Relaxed structures from a DFT study of an O vacancy near the interface of amorphous Al2O3 on ZnO(11-20)

They can include metastable forms and reference structures, such as a clean host or a free molecule. Learned potentials proposed many of the starting structures, and made any amorphous part.

A periodic cell (Al50O138Zn64, charge +1, net moment 1 μB), relaxed in r2SCAN:
252
Lattice="11.2082 0 0 0 10.4233 0 0 0 24.4161" pbc="T T T"
Zn 7.551 2.498 0.306
O 7.615 4.786 0.474
O 3.918 7.168 0.519
O 7.573 10.091 0.547
O 9.729 1.721 0.603
Zn 3.788 5.176 0.628
Zn 9.591 10.177 0.552
Zn 1.948 7.903 0.74
Zn 1.885 2.626 0.828
O 1.851 4.612 0.772
O 9.47 7.317 0.816
Zn 7.634 7.98 0.805
O 1.978 9.807 0.789
Zn 3.725 0.06 0.93
O 3.788 2.069 0.861
Zn 9.395 5.334 1.098
O 6.774 2.122 2.135
Zn 6.664 5.24 2.144
O 4.782 4.657 2.247
Zn 4.829 7.82 2.243
Zn 6.744 0.133 2.282
Zn 10.382 2.497 2.286
O 6.696 7.22 2.324
O 4.896 9.813 2.315
O 10.386 9.785 2.323
O 1.066 1.957 2.412
Zn 4.901 2.691 2.387
O 10.433 4.499 2.438
O 1.127 7.186 2.432
Zn 10.496 7.841 2.432
Zn 1.048 10.394 2.36
Zn 1.062 5.238 2.493
O 7.596 4.616 3.81
O 3.947 1.972 3.932
O 9.489 1.963 3.94
Zn 7.644 2.639 3.85
Zn 3.917 5.233 3.935
O 3.933 7.209 3.889
Zn 7.632 7.819 3.949
O 7.622 9.806 3.867
Zn 2.065 2.572 4
O 2.068 4.553 4.003
O 9.498 7.158 3.982
Zn 2.068 7.837 4.025
O 2.052 9.807 3.976
Zn 3.926 10.409 3.953
Zn 9.493 10.408 3.963
Zn 9.468 5.181 4.053
O 6.74 1.968 5.478
O 4.852 4.569 5.532
Zn 6.719 5.193 5.494
Zn 4.859 7.796 5.545
O 4.866 9.771 5.544
Zn 6.73 10.407 5.531
O 1.121 1.948 5.601
Zn 4.871 2.591 5.566
Zn 10.459 2.559 5.558
O 10.46 4.54 5.599
Zn 1.118 5.176 5.626
O 1.122 7.155 5.613
O 6.725 7.168 5.564
Zn 10.459 7.782 5.596
O 10.447 9.761 5.561
Zn 1.107 10.393 5.599
Zn 7.68 2.551 7.121
O 7.663 4.531 7.091
O 7.669 9.744 7.124
O 3.94 1.936 7.16
O 9.544 1.915 7.179
Zn 2.07 2.558 7.223
O 2.065 4.536 7.219
Zn 9.533 5.148 7.238
Zn 3.927 5.171 7.173
O 3.935 7.148 7.16
O 9.531 7.127 7.201
Zn 2.064 7.769 7.239
Zn 7.665 7.768 7.193
O 2.058 9.746 7.192
Zn 3.924 10.378 7.165
Zn 9.536 10.359 7.221
O 6.77 1.903 8.749
Zn 6.738 5.144 8.72
Zn 4.907 2.549 8.767
Zn 10.49 2.507 8.802
O 4.868 4.529 8.783
O 10.479 4.487 8.826
O 6.747 7.121 8.826
Zn 10.489 7.741 8.806
Zn 4.878 7.76 8.784
O 4.881 9.734 8.752
O 10.475 9.717 8.831
Zn 6.755 10.343 8.771
Zn 1.125 10.365 8.819
O 1.163 1.922 8.852
Zn 1.135 5.125 8.859
O 1.149 7.109 8.862
Zn 7.736 2.499 10.349
O 7.69 4.479 10.286
O 7.715 9.67 10.334
O 9.593 1.818 10.424
O 3.999 1.925 10.38
Zn 3.936 5.128 10.409
O 3.973 7.109 10.407
O 9.575 7.061 10.405
Zn 7.708 7.704 10.44
O 2.066 9.701 10.391
Zn 3.918 10.363 10.35
Zn 2.13 2.538 10.467
O 2.064 4.527 10.479
Zn 9.563 5.068 10.481
Zn 2.103 7.735 10.462
Zn 9.59 10.244 10.536
O 4.943 9.733 11.908
O 6.805 1.828 12.019
Zn 10.636 2.364 11.989
Zn 6.828 5.083 11.96
Zn 4.888 7.741 12.042
Zn 6.832 10.223 12.033
O 1.31 1.788 12.123
Zn 4.9 2.484 12.051
O 10.545 4.343 12.066
O 4.929 4.506 12.055
Zn 10.485 7.612 12.061
Zn 1.22 10.232 12.131
Zn 1.175 5.091 12.213
O 1.238 7.149 12.235
O 6.745 7.066 12.209
O 10.545 9.598 12.189
O 8.023 4.129 13.1
O 9.236 6.514 13.181
O 8.091 9.268 13.156
O 2.68 9.408 13.203
O 9.313 1.533 13.412
O 3.738 1.608 13.368
Al 7.764 2.448 13.41
O 2.496 4.17 13.359
O 3.781 6.776 13.395
Al 7.868 7.568 13.549
Al 4.169 10.322 13.494
Al 9.671 4.829 13.624
Al 4.034 5.016 13.556
Al 2.314 7.754 13.584
Al 2.179 2.411 13.702
Al 9.608 9.955 13.878
O 0.589 2.885 14.363
O 0.214 5.539 14.356
O 5.542 9.98 14.462
O 11.109 0.279 14.606
O 6.806 2.012 14.821
Al 10.405 1.961 14.836
O 4.905 4.208 14.847
O 9.965 8.357 14.8
O 9.52 3.724 15.06
Al 11.151 7.077 15.133
O 1.376 8.121 15.093
Al 1.269 4.349 15.336
O 7.537 7.366 15.311
Al 6.793 0.276 15.381
O 8.554 10.363 15.52
O 2.718 5.563 15.715
Al 0.993 9.863 15.709
O 2.438 0.358 15.75
O 2.495 3.004 15.828
Al 6.149 3.238 15.938
O 6.836 4.888 16.246
Al 8.989 7.885 16.245
Al 3.772 4.169 16.253
O 4.968 7.717 16.338
Al 6.33 6.576 16.393
O 10.102 1.847 16.596
O 10.291 6.699 16.628
Al 9.929 3.605 16.765
Al 3.16 1.521 16.866
O 0.329 4.387 16.923
O 4.649 2.706 16.954
Al 3.426 6.752 16.992
O 6.338 0.103 17.072
Al 9.432 0.222 17.096
O 11.078 9.77 17.215
O 7.248 2.792 17.371
O 4.494 5.362 17.502
Al 5.019 9.142 17.624
O 8.69 8.825 17.693
O 1.715 6.829 17.756
O 3.956 0.099 17.881
Al 7.362 4.62 17.924
Al 0.149 5.966 17.98
O 7.166 6.6 18.002
O 9.142 4.475 18.126
Al 6.993 1.301 18.236
O 3.857 7.923 18.416
O 2.139 1.6 18.45
O 8.655 0.798 18.642
O 2.696 4.181 18.899
Al 7.57 8.096 18.869
Al 11.098 9.082 18.868
Al 4.454 4.466 19.041
Al 1.304 3.033 19.098
O 10.667 7.369 19.11
O 6.137 9.123 19.147
Al 2.834 0.146 19.205
Al 2.349 7.667 19.175
O 10.828 2.426 19.3
O 6.237 4.209 19.286
O 1.621 9.265 19.338
O 0.285 4.851 19.491
Al 9.941 3.972 19.663
O 6.306 1.509 19.959
Al 9.668 1.318 20.083
O 10.374 9.997 20.212
O 8.662 2.912 20.366
Al 5.718 10.274 20.45
O 2.178 6.644 20.517
O 8.127 7.675 20.495
Al 6.958 3.186 20.576
Al 9.771 6.893 20.581
Al 2.275 4.806 20.68
O 3.909 10.314 20.678
O 4.136 4.684 20.793
O 1.691 3.04 20.875
O 10.966 7.414 21.776
O 6.636 9.628 21.822
O 6.804 4.389 21.914
O 10.148 1.265 21.965
Al 10.851 10.032 21.961
O 1.355 0.191 22.054
Al 5.187 5.082 22.117
O 5.396 6.837 22.145
Al 7.069 7.745 22.099
Al 1.624 1.994 22.226
Al 1.561 7.047 22.169
Al 3.106 10.11 22.348
O 1.802 5.236 22.386
O 2.865 8.268 22.565
O 3.268 1.587 22.739
O 8.417 6.68 22.773
Al 8.232 4.868 23.139
O 8.625 3.154 23.16
Al 10.103 2.322 23.394
Al 4.537 7.92 23.407
O 10.149 9.191 23.363
O 0.658 2.835 23.515
O 4.576 4.17 23.528
Al 10.196 7.3 23.509
O 6.081 1.544 23.614
O 4.494 9.793 23.561
Al 6.339 10.143 23.576
Al 4.532 2.391 23.677
O 10.223 5.191 23.674
Al 0.792 4.984 23.778
O 6.378 8.234 23.798
O 0.815 6.924 23.931

A periodic cell (Al50O138Zn64, charge +2), relaxed in r2SCAN:
252
Lattice="11.2082 0 0 0 10.4233 0 0 0 24.4161" pbc="T T T"
Zn 7.52 2.079 0.248
O 7.533 0.001 0.444
O 7.641 5.154 0.425
O 3.936 7.108 0.526
O 9.838 1.795 0.633
Zn 3.808 5.114 0.645
Zn 9.528 10.286 0.602
Zn 7.574 7.293 0.682
Zn 1.925 7.788 0.701
O 1.968 9.7 0.743
O 3.813 1.98 0.834
O 1.887 4.611 0.843
O 9.537 7.269 0.8
Zn 1.931 2.583 0.876
Zn 3.707 10.4 0.916
Zn 9.514 5.271 1.069
O 6.76 2.092 2.13
Zn 6.727 0.052 2.246
Zn 6.667 5.096 2.199
Zn 10.437 2.491 2.326
O 4.784 4.584 2.264
Zn 4.832 7.768 2.261
O 4.886 9.757 2.307
O 10.378 9.777 2.305
Zn 1.055 10.351 2.31
O 1.11 1.905 2.45
Zn 4.892 2.615 2.371
O 6.66 7.105 2.374
O 1.121 7.167 2.411
Zn 10.486 7.839 2.429
O 10.463 4.49 2.486
Zn 1.088 5.223 2.541
Zn 7.653 2.579 3.83
O 7.622 4.558 3.839
O 7.622 9.78 3.837
O 3.962 1.933 3.944
O 9.501 1.938 3.948
Zn 3.938 5.2 3.947
O 3.928 7.173 3.906
Zn 7.63 7.795 3.923
O 2.054 9.779 3.943
Zn 3.926 10.375 3.945
Zn 9.495 10.39 3.946
Zn 2.092 2.548 4.015
O 2.093 4.526 4.036
O 9.499 7.146 3.977
Zn 2.072 7.817 4.004
Zn 9.474 5.174 4.065
O 6.749 1.946 5.473
Zn 10.47 2.559 5.541
Zn 6.734 5.184 5.497
Zn 4.869 7.776 5.544
O 10.459 9.748 5.535
O 4.873 9.751 5.539
Zn 6.732 10.39 5.497
O 1.123 1.933 5.603
Zn 4.888 2.579 5.558
O 10.475 4.536 5.609
O 4.872 4.557 5.552
Zn 1.13 5.174 5.629
O 1.129 7.15 5.603
O 6.737 7.157 5.562
Zn 10.468 7.775 5.577
Zn 1.117 10.383 5.559
Zn 7.682 2.561 7.096
O 7.671 4.541 7.11
O 7.68 9.751 7.098
Zn 3.938 10.385 7.148
O 3.951 1.942 7.164
O 9.541 1.922 7.157
Zn 2.086 2.57 7.186
O 2.088 4.543 7.217
Zn 3.949 5.178 7.184
Zn 9.536 5.16 7.222
O 9.54 7.135 7.191
O 3.954 7.155 7.182
Zn 2.086 7.78 7.207
Zn 7.675 7.777 7.175
O 2.075 9.752 7.157
Zn 9.544 10.371 7.166
O 6.765 1.936 8.734
Zn 10.499 2.546 8.739
Zn 6.745 5.181 8.723
Zn 6.755 10.379 8.714
O 1.159 1.937 8.812
Zn 4.909 2.585 8.755
O 10.501 4.52 8.816
O 4.882 4.561 8.812
Zn 1.156 5.169 8.827
O 6.77 7.154 8.829
Zn 4.902 7.789 8.789
Zn 10.512 7.762 8.763
O 10.499 9.734 8.777
O 4.89 9.763 8.752
Zn 1.151 10.381 8.77
O 1.174 7.149 8.856
O 9.545 1.877 10.35
Zn 2.16 2.615 10.347
Zn 7.696 2.584 10.318
O 7.694 4.557 10.318
O 2.115 9.73 10.341
O 7.706 9.719 10.295
O 4.017 1.981 10.396
O 2.097 4.589 10.44
Zn 9.574 5.103 10.442
O 9.577 7.098 10.389
Zn 2.192 7.765 10.413
Zn 7.706 7.759 10.435
Zn 9.565 10.318 10.399
Zn 3.963 10.413 10.354
Zn 3.984 5.176 10.454
O 4.057 7.159 10.461
Zn 10.585 2.43 11.864
Zn 10.578 7.717 11.895
O 4.949 9.783 11.945
O 1.243 1.846 11.987
O 6.809 1.938 12.02
O 10.567 4.389 12.044
Zn 6.875 5.186 12.012
Zn 1.28 10.278 12.039
Zn 6.808 10.34 11.95
Zn 4.898 2.594 12.068
O 4.992 4.613 12.119
Zn 4.978 7.78 12.115
O 10.573 9.707 12.054
Zn 1.203 5.147 12.177
O 1.258 7.19 12.186
O 6.904 7.175 12.287
O 8.076 4.207 13.142
O 8.061 9.518 13.145
O 2.57 4.187 13.194
O 2.658 9.464 13.202
O 3.689 1.649 13.325
O 9.456 6.618 13.333
O 9.363 1.632 13.408
Al 2.137 2.488 13.418
Al 7.782 2.512 13.412
O 3.788 6.845 13.428
Al 4.15 10.372 13.518
Al 9.745 4.843 13.623
Al 4.022 5.075 13.627
Al 2.292 7.799 13.567
Al 8.051 7.787 13.598
Al 9.687 10.149 13.647
O 0.766 2.929 14.437
O 0.258 5.514 14.377
O 11.115 0.381 14.567
O 9.838 8.597 14.564
O 5.466 10.026 14.555
Al 10.866 7.141 14.739
O 6.884 1.997 14.835
Al 10.51 2.072 14.839
O 4.849 4.112 14.856
O 1.178 8.146 14.935
O 9.601 3.759 15.067
O 7.563 7.583 15.331
Al 6.762 0.271 15.449
Al 1.252 4.397 15.509
O 2.78 5.523 15.644
Al 0.963 9.867 15.637
O 2.393 0.362 15.794
O 8.529 10.3 15.751
Al 6.125 3.21 15.915
O 6.788 4.913 16.223
Al 8.971 8.411 16.167
Al 3.747 4.073 16.3
O 2.291 3.111 16.396
Al 6.459 6.647 16.358
O 10.153 7.001 16.37
O 4.983 7.643 16.408
O 10.192 1.972 16.61
Al 9.855 3.705 16.812
Al 3.118 1.463 16.95
O 4.645 2.558 16.856
O 0.155 4.654 17.022
Al 3.458 6.686 16.999
O 6.326 0.073 17.149
Al 9.514 0.432 17.149
O 11.036 9.812 17.169
O 7.209 2.805 17.367
O 4.381 5.228 17.573
Al 0.01 6.347 17.584
O 1.694 6.869 17.614
Al 5.011 9.046 17.695
Al 7.235 4.63 17.944
O 8.789 8.812 17.894
O 3.912 10.39 17.895
O 7.104 6.56 18.045
O 9.022 4.503 18.185
Al 6.995 1.302 18.256
O 3.813 7.795 18.504
O 8.719 0.933 18.649
O 2.17 1.442 18.631
Al 10.972 9.096 18.832
Al 7.595 8.022 18.92
O 10.704 7.313 19.047
O 2.57 4.196 19.105
Al 4.388 4.467 19.141
Al 2.232 7.544 19.159
O 6.135 9.015 19.18
O 10.855 2.683 19.322
Al 1.425 2.851 19.255
O 6.159 4.12 19.327
O 1.53 9.155 19.321
Al 2.839 10.357 19.257
Al 9.699 3.974 19.739
O 6.273 1.433 19.963
Al 9.74 1.397 20.142
O 10.359 10.091 20.202
O 8.583 2.802 20.427
O 1.95 6.488 20.491
O 8.198 7.603 20.528
Al 5.727 10.187 20.463
Al 6.883 3.088 20.642
Al 9.888 6.927 20.639
O 3.926 10.165 20.701
O 10.084 5.231 20.786
Al 2.365 4.724 20.896
O 4.17 4.69 20.889
O 1.621 3.037 21.019
O 11.021 7.799 21.745
O 6.68 9.545 21.808
O 6.86 4.412 21.89
Al 10.872 9.973 21.949
O 1.377 0.023 22.026
O 10.455 1.443 21.987
Al 7.168 7.722 22.13
Al 5.256 5.06 22.2
O 5.491 6.805 22.219
Al 1.521 7.034 22.184
Al 1.464 1.834 22.276
Al 3.114 10.027 22.363
O 1.929 5.258 22.528
O 2.884 8.155 22.575
O 3.185 1.484 22.717
O 8.611 6.665 22.797
Al 8.265 4.767 23.143
O 8.432 2.992 23.229
O 5.972 1.487 23.355
Al 4.574 7.86 23.433
O 10.035 9.345 23.395
Al 10.145 2.601 23.487
O 4.595 4.106 23.542
Al 10.166 7.552 23.523
Al 6.342 10.119 23.525
Al 4.462 2.317 23.61
O 0.822 2.796 23.636
O 4.515 9.695 23.557
O 10.261 4.563 23.741
Al 0.836 4.833 23.816
O 6.499 8.236 23.849
O 0.631 6.822 23.876

A periodic cell (Al50O138Zn64, charge +2), relaxed in r2SCAN:
252
Lattice="11.2082 0 0 0 10.4233 0 0 0 24.4161" pbc="T T T"
Zn 7.529 2.394 0.281
O 7.636 4.747 0.426
O 3.905 7.095 0.532
O 9.705 1.853 0.616
Zn 3.794 5.101 0.644
O 7.551 10.067 0.575
Zn 9.544 10.34 0.588
Zn 1.91 7.792 0.69
O 1.948 9.706 0.745
O 1.87 4.6 0.84
O 9.475 7.277 0.808
O 3.785 1.98 0.872
Zn 1.911 2.58 0.884
Zn 7.649 7.979 0.875
Zn 3.692 10.393 0.926
Zn 9.41 5.291 1.05
O 6.763 2.089 2.124
Zn 6.686 5.193 2.104
Zn 6.699 0.111 2.298
Zn 10.397 2.532 2.304
O 4.804 4.615 2.256
O 6.688 7.174 2.341
Zn 4.821 7.766 2.251
O 4.873 9.759 2.316
O 10.366 9.79 2.296
Zn 1.044 10.357 2.317
O 1.057 1.915 2.447
Zn 4.895 2.65 2.378
O 1.111 7.178 2.406
Zn 10.483 7.846 2.422
O 10.431 4.527 2.453
Zn 1.059 5.232 2.529
Zn 7.637 2.631 3.827
O 7.593 4.605 3.802
O 3.947 1.95 3.937
O 9.478 1.962 3.933
Zn 3.931 5.206 3.934
O 3.925 7.181 3.9
O 2.045 9.789 3.944
O 7.615 9.792 3.862
Zn 3.915 10.39 3.948
Zn 9.483 10.413 3.938
Zn 2.071 2.558 4
O 2.081 4.536 4.017
Zn 9.455 5.193 4.045
O 9.49 7.167 3.973
Zn 2.067 7.824 3.997
Zn 7.62 7.808 3.956
O 6.734 1.968 5.463
Zn 10.456 2.571 5.527
O 4.855 4.566 5.546
Zn 6.718 5.19 5.479
Zn 4.854 7.79 5.544
O 4.862 9.765 5.541
O 10.448 9.764 5.527
Zn 6.721 10.411 5.51
O 1.11 1.945 5.593
Zn 4.869 2.59 5.557
O 10.46 4.549 5.588
Zn 1.118 5.181 5.614
O 1.121 7.158 5.596
O 6.718 7.163 5.572
Zn 10.461 7.789 5.572
Zn 1.106 10.394 5.558
O 9.529 1.931 7.145
Zn 7.67 2.571 7.092
O 7.659 4.55 7.096
O 7.67 9.758 7.104
O 3.937 1.948 7.162
Zn 2.072 2.577 7.178
O 2.074 4.551 7.205
Zn 3.936 5.186 7.18
Zn 9.525 5.167 7.207
O 9.531 7.143 7.183
O 3.941 7.163 7.18
Zn 2.073 7.785 7.203
Zn 7.665 7.784 7.18
O 2.063 9.757 7.154
Zn 3.925 10.392 7.152
Zn 9.534 10.379 7.161
O 6.755 1.94 8.729
Zn 10.487 2.548 8.73
Zn 6.735 5.182 8.714
Zn 6.744 10.383 8.719
O 1.148 1.94 8.805
Zn 4.898 2.588 8.753
O 10.489 4.523 8.802
O 4.87 4.564 8.806
Zn 1.145 5.17 8.82
O 6.759 7.155 8.829
Zn 4.892 7.791 8.789
Zn 10.501 7.764 8.758
O 10.488 9.737 8.771
O 4.88 9.765 8.752
Zn 1.141 10.384 8.769
O 1.163 7.151 8.851
O 9.535 1.874 10.341
Zn 2.152 2.614 10.34
Zn 7.685 2.582 10.316
O 7.684 4.554 10.31
O 2.106 9.727 10.337
O 7.697 9.717 10.296
O 4.009 1.979 10.394
O 2.087 4.587 10.432
Zn 9.563 5.099 10.432
O 9.568 7.095 10.382
Zn 2.184 7.762 10.408
Zn 7.696 7.755 10.436
Zn 9.556 10.315 10.395
Zn 3.954 10.412 10.357
Zn 3.976 5.173 10.453
O 4.048 7.157 10.459
Zn 10.578 2.421 11.855
Zn 10.571 7.708 11.889
O 4.941 9.775 11.945
O 1.235 1.838 11.978
O 6.801 1.93 12.017
O 10.56 4.38 12.031
Zn 6.866 5.178 12.008
O 10.564 9.698 12.049
Zn 1.271 10.27 12.036
Zn 6.799 10.332 11.954
Zn 4.891 2.589 12.068
O 4.983 4.608 12.117
Zn 4.971 7.772 12.114
Zn 1.196 5.14 12.172
O 1.25 7.183 12.179
O 6.897 7.167 12.285
O 8.069 4.195 13.133
O 8.052 9.508 13.145
O 2.564 4.177 13.186
O 2.65 9.456 13.198
O 3.682 1.638 13.321
O 9.45 6.606 13.324
O 9.358 1.619 13.401
Al 2.132 2.479 13.408
Al 7.776 2.501 13.41
O 3.781 6.836 13.425
Al 4.142 10.362 13.52
Al 9.739 4.832 13.611
Al 4.014 5.066 13.631
Al 2.285 7.79 13.561
Al 8.046 7.775 13.598
Al 9.68 10.135 13.644
O 0.762 2.915 14.428
O 0.255 5.501 14.365
O 11.108 0.367 14.564
O 9.829 8.581 14.56
O 5.459 10.015 14.555
Al 10.86 7.127 14.732
O 6.884 1.979 14.835
Al 10.506 2.059 14.828
O 4.845 4.093 14.851
O 1.171 8.133 14.929
O 9.595 3.746 15.052
O 7.559 7.563 15.33
Al 6.757 0.253 15.452
Al 1.251 4.382 15.499
O 2.781 5.506 15.633
Al 0.959 9.851 15.632
O 2.39 0.344 15.79
O 8.525 10.281 15.753
Al 6.12 3.188 15.915
O 6.783 4.89 16.221
Al 8.967 8.393 16.169
Al 3.743 4.051 16.294
O 2.286 3.092 16.39
Al 6.457 6.626 16.359
O 10.153 6.986 16.363
O 4.982 7.622 16.41
O 10.189 1.964 16.6
O 4.639 2.535 16.849
Al 9.854 3.699 16.795
Al 3.116 1.441 16.947
O 0.154 4.642 17.006
Al 3.458 6.667 16.998
Al 9.519 0.423 17.138
O 6.324 0.048 17.154
O 11.032 9.795 17.164
O 7.203 2.78 17.37
O 4.368 5.203 17.571
Al 0.011 6.332 17.577
O 1.695 6.854 17.611
Al 5.013 9.023 17.702
Al 7.23 4.606 17.941
O 8.781 8.774 17.897
O 3.909 10.363 17.892
O 7.093 6.534 18.048
O 9.023 4.496 18.165
Al 6.998 1.275 18.263
O 3.816 7.769 18.509
O 8.722 0.899 18.64
O 2.182 1.424 18.634
Al 10.972 9.077 18.827
Al 7.59 7.992 18.929
O 10.707 7.293 19.044
O 2.546 4.189 19.104
Al 4.37 4.446 19.141
Al 2.232 7.524 19.16
O 6.136 8.994 19.194
O 10.862 2.662 19.314
Al 1.427 2.827 19.26
O 6.142 4.1 19.316
O 1.532 9.136 19.32
Al 2.845 10.335 19.259
Al 9.705 3.957 19.714
O 6.276 1.408 19.977
Al 9.738 1.377 20.134
O 10.365 10.066 20.195
O 8.575 2.788 20.36
O 1.944 6.476 20.497
O 8.187 7.569 20.54
Al 5.738 10.158 20.483
Al 6.889 3.078 20.624
Al 9.882 6.904 20.63
O 3.931 10.138 20.708
O 10.078 5.208 20.775
O 4.147 4.646 20.89
Al 2.347 4.709 20.899
O 1.629 3.01 21.026
O 10.999 7.773 21.751
O 6.684 9.535 21.845
O 6.834 4.392 21.87
Al 10.872 9.97 21.947
O 1.387 0.019 22.04
O 10.437 1.405 21.963
Al 7.139 7.659 22.149
Al 5.234 5.028 22.196
O 5.443 6.773 22.18
Al 1.497 7.017 22.187
Al 1.515 1.821 22.293
Al 3.119 10 22.37
O 1.895 5.239 22.531
O 2.859 8.136 22.589
O 3.236 1.466 22.727
O 8.583 6.61 22.817
O 8.453 2.942 23.046
Al 8.271 4.721 23.102
Al 10.133 2.582 23.435
Al 4.561 7.826 23.432
O 10.037 9.338 23.402
Al 10.13 7.532 23.524
O 6.031 1.442 23.587
O 0.803 2.741 23.642
O 4.6 4.072 23.554
O 4.504 9.674 23.569
Al 6.343 10.065 23.584
Al 4.49 2.285 23.67
O 10.244 4.534 23.743
Al 0.803 4.836 23.829
O 6.429 8.15 23.826
O 0.595 6.805 23.89
